Within r2SCAN + one-dimensional multiphonon theory with HSE06 coupling, a gallium-site vacancy neighboring the hydrogen interstitial in GaInO4Zn (P2/m, #10) (cation-ordered structure, total magnetic moment 1 μB for q = +1 and 0 μB for q = 0) (remark: one charge is never the lowest (negative U); the spin is unsure; from an extrapolated curve; such values missed their lab check badly, and real capture can be far faster) is found to have a hole-capture cross section of the 0 charge state at 300 K, direct multiphonon process of 2.5e-15 cm².